Calculated properties

Crystal	System	Functional	Remark	Quadrupole coupling C_Q of ⁶⁷Zn [MHz]	Field-gradient asymmetry η
low-density amorphous structure of InGaZnO4 at 5.24 grams per cubic centimetre	Zn atom (bonded to 4 O and 1 H; to 4 O without the defect; 1.94 Å from the defect) at an O vacancy holding one H (charge -1; as H on metal; the missing O was bonded to 1 In, 2 Ga and 1 Zn; nearest metals Zn at 1.6 Å, In at 2.0 Å, Ga at 2.3 Å, In at 3.2 Å and Ga at 3.4 Å)	DFT (r2SCAN)	such values missed their lab check; a learned potential made the glass; it may ionize in a larger cell; metals trap two of the electrons, and in HSE06 such forms are almost never as stable as charge +1	39.3	0.14